PrFeSi (space group P4/nmm, tetragonal) by DFT (PBEsol) -> density of states within about 0.2 eV of the Fermi level 2.288 states/eV per atom, spin polarisation near the Fermi level 63.26 %, largest spin moment on one atom 1.905 μB
Ag2CuSbS4 (space group I-42m, tetragonal), Se-for-S substitution (SeS), on 1 of 16 sublattice sites by DFT (PBEsol) (remark: doubtful: the average over energy may be far from the value at the Fermi level itself, and can even change the other way) -> density of states within about 0.4 eV of the Fermi level 0.291 states/eV per atom
CaMgCu4Si2Se6Te2 (space group Cm, monoclinic) by PBEsol+D3 (remark: doubtful: it includes the strain energy of another functional's geometry) -> energy of mixing from MgCu2SiSe3Te and CaCu2SiSe3Te in the Cm structure 9.067 meV/atom
Mg2CdS2Se (010) (space group Cmc21, orthorhombic), 7.1 Å slab by HISS -> theoretical smallest direct gap 3.943 eV